Calculated properties

With ωB97M-V/C-PCM//B3LYP-D4, we obtain for the aqueous cleavage of the Ge-O bond of Ge(OH)3-OGe(OH)3 (a cluster model of GeO2) by HF2⁻ with NH4⁺ (3 further explicit waters, etchant at 1 mol/L, its parts already together, associative path) (remark: this method missed its lab check; the change with temperature is unreliable) a log10 of the Eyring rate per bond in s⁻¹ (80 °C, 1 mol/L of preassociated etchant) of 8.5.
With r²SCAN on r²SCAN+rVV10 geometries, we obtain for a surface Si atom (bonded to 3 Si, and to F of the adsorbate; 2.0 Å below the adsorbate-free surface's top heavy atom) beside reacted XeF2 (split into Xe (with no bond to the surface), CH3F (with CH3 from the slab, with no bond to the surface) and F (on Si)) on Si(111), with one CH3 on each top Si atom (coverage 0.87 per nm²) (remark: other products may be lower) a Bader charge of Si (ground state) of 0.58 e and a Bader charge of Si (with the core hole, counting its charge) of -0.36 e.
With r²SCAN+rVV10 on r²SCAN geometries, we obtain for (010) cleavage of gallium oxide (C2/m) (β-Ga2O3-type structure, axes b < c < a, β = 104°, cleaved across a 1.52 Å interplanar gap, mixed Ga/O termination on both faces) (remark: not checked against measurements) a rigid work of separation (both faces together, unrelaxed) of 5.42 J/m² and a peak traction (in rigid separation, estimated at r2SCAN's peak opening) of 40.8 GPa.
Calculations on P replacing Si in sinoite (disilicon dinitride oxide) with r²SCAN with HSE06 band edges (remark: an unsure finite-size correction; the host's gap may be too narrow; this method missed its lab check) yield a transition level above valence band (-1/-3) of 5.90 eV and a transition level below conduction band (-1/-3) of 0.71 eV.
With HISS, we obtain for threefold-coordinated Si atom bonded to two Si and one O, close to the Al2O3/Si(001) interface (0.6 Å into the Si from interface 1, the upper (001) face of Si against Al2O3, total charge 0, reaction: Si-H + NH3 → Si-NH2 + H2) (remark: one path at one site in one model; the bonds that change differ from those named; the products have a lower arrangement; not checked against measurements) an energy of the final state relative to the neutral passivated site alone and NH3 in the gas of 0.91 eV.
Calculations on an ordered monolayer of the carboxylic acid C7H5F9O2 (R-COOH → RCOO* + ½ H2, R = 1H,1H,2H,2H-perfluorohexyl) on pristine Mo(110) (2.86 molecules/nm², 1 per cell) with rev-vdW-DF2 (remark: this kind of calculation missed its lab check; such changes were mostly too negative; a carboxylate has bent over, and binds through its carbon too) yield a change in work function on coating of 0.65 eV.
Calculations on a tetragonal BaTiO3(001) thin film (space group P4mm) with platinum (001) top and bottom electrodes shorted together (17 cation planes, terminated by BaO, fcc Pt lattice-matched to the film, abrupt interfaces, single-domain polarization, all outermost cations at the top interface substituted by La, downward polarization (away from the top)) with r²SCAN+rVV10 (remark: not checked against measurements) yield an out-of-plane electric field in the film (negative if it opposes the polarization) of 0.7 MV/cm.
Calculations on C on N's site in h-BN (P63/mmc) (net spin 0 μB at charge +1 and 1 μB at charge 0) with HISS (remark: such values missed their lab check) yield an emission width at 0 K (electron capture at charge +1) of 0.45 eV.
Calculations on a C atom (in C5HF6O2; bonded to 3 F and C; one of 2 alike) of reacted hexafluoroacetylacetone (enol) (split into C5HF6O2 (on Y) and H (on O)) on adsorbate-free Y2O3(111) in the bixbyite structure (areal coverage of 0.52 per square nanometer) with PBEsol ΔSCF on r²SCAN+rVV10 geometries (remark: not checked against measurements; other products may be lower; less sure, as electrons probably drifted into a level that the hole pulls down) yield a core-level C 1s binding-energy shift (relative to C bonded to 3 F and C in gaseous Hhfac, a mean over 2 such atoms) of -1.04 eV.
Calculations on the reaction N-H* + Mg(EtCp)2 → N-Mg(EtCp)* + EtCpH (first ligand exchange) on β-Si3N4(0001) functionalized with 6.0 NH2 and 6.0 NH per square nanometer (in-plane supercell area of 1.50 nm²) with HSE06-D3(BJ)//r²SCAN+rVV10 (remark: not checked against measurements; a ligand has slipped in that state) yield an adsorption energy before reaction (negative if bound) of -0.93 eV.
With r2SCAN, we obtain for an H atom (neighbours Ga at 1.68 Å (which has 4 O), Ga at 1.93 Å (3 O); nearest O at 2.58 and 2.60 Å) at an O vacancy holding one H (charge 0; as H on metal; the missing O was bonded to 3 Ga; nearest metals Ga at 1.7 Å, Ga at 1.9 Å, Ga at 2.2 Å, Ga at 3.0 Å and Zn at 3.4 Å) in non-crystalline InGaZnO4 formed by cooling at 3 kelvin per picosecond (remark: not checked against measurements; a learned potential made the glass; this form is never the stable one in HSE06) an isotropic ¹H hyperfine coupling of 168 MHz, a principal ¹H hyperfine value (smallest in size) of 159 MHz, a principal ¹H hyperfine value (middle in size) of 159 MHz and a principal ¹H hyperfine value (largest in size) of 185 MHz.
With PBEsol ΔSCF on r²SCAN+rVV10 geometries, we obtain for a W atom (in C5O5W; bonded to 5 C, and to O of the surface) of the adsorbed product of the step W(CO)6 → W(CO)5* + CO on hydroxylated monoclinic HfO2 (-111) facet with 2.3 terminal OH and 2.3 μ-OH groups per nm² (areal coverage of 0.76 per square nanometer) (remark: its lab check passed, but had no case like this; its calibration, in a metal, may not carry over; the product may have lower forms; less sure for a transition metal in a compound) a core-level W 4f7/2 binding energy (from the vacuum level of the adsorbate-free surface, calibrated to one measured line) of 36.71 eV.
Calculations on the ligand transfer F* + TiCl4 → Cl* + TiFCl3, which hands Cl to a top Zr atom (originally bonded to 6 F) on amorphous ZrF4 (surface area of 1.39 nm² per cell) with transition-state theory on rev-vdW-DF2//r²SCAN+rVV10 (remark: r2SCAN+rVV10 missed its lab check on barriers; a higher saddle may lie on the way; one site of one small amorphous model; the products lie above the transition state) yield a log10 of the rate of crossing the barrier in s⁻¹ (from the gas at 1 Torr, per free site, 150 °C) of 2.9, a log10 of the rate of crossing the barrier in s⁻¹ (from the gas at 1 Torr, per free site, 250 °C) of 2.4 and a log10 of the rate of crossing the barrier in s⁻¹ (from the gas at 1 Torr, per free site, 350 °C) of 2.1.
Calculations on the reaction Si2H6(g) → Si2H5* + H* (dissociative adsorption; Si2H5 goes to the Ge atom and H to the B atom) at the two atoms of one dimer (bare Ge and bare B) on 2×1-reconstructed clean Ge(001) (A = 2.56 nm² per surface cell) with r²SCAN+rVV10 (remark: this method missed its lab check on barriers; a barrierless path may exist; one fragment hasn't reached its own site) yield an activation barrier (from the adsorbed state) of 0.23 eV, a transition-state energy (relative to the separated reactants) of -0.30 eV and an overall barrier (largest rise from any state to a later one) of 0.23 eV.
With rev-vdW-DF2//r²SCAN+rVV10, we obtain for the reaction O-H* + O-Ta(NMe2)4* → (O)2Ta(NMe2)3* + HNMe2 (later ligand exchange; following O-H* + Ta(NMe2)5 → O-Ta(NMe2)4* + HNMe2; the grafted Ta is bonded to one O of the surface) on OH-terminated amorphous SiO2 (4.1 OH/nm²) (A = 1.45 nm² per surface cell) (remark: not checked against measurements; one patch of a glass that a learned potential made) a reaction energy (to the separated products) of 0.13 eV, a reaction energy (to the separated products, at the best site found) of 0.01 eV, a reaction energy (to the adsorbed products, before desorption) of -0.63 eV and a desorption energy of the gaseous product of 0.76 eV.
With r2SCAN, we obtain for an O vacancy holding one H (charge 0; as H on metal; the missing O was bonded to 1 In and 2 Ga; nearest metals Ga at 1.8 Å, Ga at 1.9 Å, In at 2.5 Å, In at 3.3 Å and Ga at 3.4 Å) in a-InGaO (In:Ga = 1:2) (remark: not checked against measurements; a learned potential made the glass; this form is never the stable one in HSE06) a standard deviation of the whole ESR pattern from In, Ga and H hyperfine splittings of 115.2 mT, a standard deviation of the whole ESR pattern from In, Ga and H hyperfine splittings (without the nucleus that adds most) of 70.6 mT and a participation ratio of the spin (as a share of a cell of about 180 atoms) of 0.041.